Simulation summary

compound & space group & method & density [g/cm3] & mean NN distance [Å] & lattice parameter a [Å] & b-axis length [Å] & c [Å] & average distance between Ti and its 6 nearest neighbours [Å] \\
\hline
Ti3GeO8 & C222 & DFT (r2SCAN) & 4.238 & 1.909 & 5.307 & 9.580 & 5.306 & 1.954 \\